First-principles data

At the r²SCAN+rVV10 level, a neutral Mo interstitial in TaMo3S7Te (space group P3m1) (36-atom supercell) shows a maximum atomic displacement in the host lattice of 0.130 Å.

At the r2SCAN meta-GGA level, a neutral Sr interstitial in SrGa6 (space group P4/mmm) (28-atom cell) shows a maximum atomic displacement in the host lattice of 0.266 Å.

According to r2SCAN meta-GGA, a neutral interstitial O atom in MgZr3N (space group Pmmm) (30-atom supercell) has a maximum atomic displacement in the host lattice of 0.065 Å.

According to r²SCAN+D3(BJ), a neutral S interstitial in ordered MoS1.2Se0.8 (space group Cm) (30-atom supercell) has a maximum atomic displacement in the host lattice of 0.874 Å.

At the r2SCAN meta-GGA level, a neutral Al vacancy in MnAlB (space group C2/m) (36-atom supercell) shows a maximum atomic displacement in the host lattice of 0.378 Å.

According to r2SCAN meta-GGA, a neutral Ag interstitial in FrAgGeF6 (space group P312) (27-atom cell) has a maximum atomic displacement in the host lattice of 0.337 Å.

According to r2SCAN meta-GGA, a neutral interstitial H atom in Sr2FeTaO6 (space group Fm-3m) (30-atom supercell) (remark: not the ground state) has a maximum atomic displacement in the host lattice of 0.195 Å.

At the r2SCAN meta-GGA level, a neutral Be interstitial in BeCu2I4 (space group I-42m) (35-atom cell) shows a maximum atomic displacement in the host lattice of 3.184 Å.